crystal  case  method  remark  result
clean palladium (111) surface  ordered monolayer of the carboxylic acid C19H38O2 (R-COOH → RCOO* + ½ H2, R = octadecyl), surface density 5.09 molecules per nm², 1 in each cell  rev-vdW-DF2  not checked against measurements; r2SCAN+rVV10's magnetism here may be an artefact  average reaction energy per adsorbate (uncoated surface and gas as reference, negative = favourable) -1.63 eV; area-normalised energy of reaction between the uncoated substrate and the vapour (negative when exothermic) -8.3 eV/nm²; work function of the bare surface 5.60 eV
TiN(111) with a complete O layer at the next N layer's sites and H on 1/3 of the O  reaction O-H* + Si2Cl6 → O-Si(SiCl3)Cl2* + HCl (first ligand exchange; SiCl3 = trichlorosilyl), in-plane supercell area 0.93 nm²  r2SCAN+rVV10  -  d(Si-O) of the new bond, product 1.65 Å